FeRuPt4 in Cmmm by BEEF-vdW → volume 15 Å³ per atom
TiNbC2 in No. 160 by r²SCAN → density of states within about 0.2 eV of the Fermi level 0.465 states/eV per atom, mean Fermi velocity 3.296 10⁵ m/s
In2GaAl2P5 in No. 160 by HISS → calculated smallest direct gap 2.432 eV, hole mass (harmonic mean over directions) 0.299 m_e
MnCoRuSn in No. 47 by OFR2 → volume 14 Å³ per atom
Rb2ZrClI3Br2 in No. 8, under uniaxial strain of +3% in the [001] direction by HISS → volume 40 Å³ per atom
MgCd2Hg2Te5 in No. 119 by r²SCAN → formation energy -0.5 eV per atom
BaScPdCd in No. 160 by GGA-PBEsol (remark: without LO-TO splitting) → highest zone-center phonon 218 cm⁻¹
Ti3ReNi2 in P4/mmm by GGA-PBEsol → lowest optical phonon at the zone centre (negative if imaginary) 100.8 cm⁻¹
Sr2Au4ZnAgAl4 in C2/m by PET-OMat-S (machine-learned potential) → volume 21 Å³ per atom
CsKCd2As2 in C2/m by HSE06 → calculated band gap 0.5 eV
NaBiS2 in No. 166 by LDA → volume 23 Å³ per atom
Ni3AgN in No. 221 by GGA-PBEsol → magnetic moment 0.0 μB per atom
NbSi3C4 in Cm by MACE-MPA-0 (machine-learned potential) → formation energy 0.0 eV per atom
GdIr2Ga2 in No. 139, under uniaxial strain of -1% in the [001] direction by MS-B86bl → density of states within about 0.2 eV of the Fermi level 0.456 states/eV per atom, spin polarisation near the Fermi level -12.11 %, largest spin moment on one atom 6.891 μB, energy relative to the unstrained cell 0.885 meV/atom, uniaxial stress, positive in tension -1.630 GPa
SrFe2S4 in No. 87, lattice fixed to that of BaFe2S4 by evGW0@r2SCAN → calculated smallest direct gap 3.647 eV
MgCd2Sn in No. 123 by r²SCAN (remark: doubtful) → mean Fermi velocity 11.88 10⁵ m/s
Hg3ZnSeTe3 in Pm by WC (remark: doubtful: it includes the strain energy of another functional's geometry) → formation energy -0.2 eV per atom
LaIrGaN in No. 129 by PET-OMAD-S (machine-learned potential) → formation energy -0.8 eV per atom
RuSi2 in No. 225 by GGA-PBEsol → volume 15 Å³ per atom
Ru2CuZn in No. 99 by HSE06 → lowest optical phonon at the zone centre (negative if imaginary) 130.0 cm⁻¹
BeHgZnS3 in No. 44, biaxially strained by -0.75% in the (100) plane by r2SCAN+D4 → energy relative to the unstrained cell 1.006 meV/atom, mean in-plane stress, positive in tension -1.113 GPa
ordered chalcopyrite ZnSnP2 by GGA-PBEsol → formation energy -0.2 eV per atom; vs observed: formation enthalpy -86.6 kJ/mol
Ce3YO in No. 221, pressurized to 0.5 GPa by GGA-PBEsol → lattice constant a 4.848 Å, density 7.654 g/cm³, mean distance to the nearest neighbour 2.625 Å, mean distance from the Ce site to its 2 nearest neighbours 2.424 Å
RhPt2Ge2 in No. 164 by r²SCAN → density 12.81 g/cm³, mean distance to the nearest neighbour 2.520 Å, lattice constant a 4.246 Å, lattice constant c 5.299 Å, mean distance from the Ge site to its 8 nearest neighbours 2.630 Å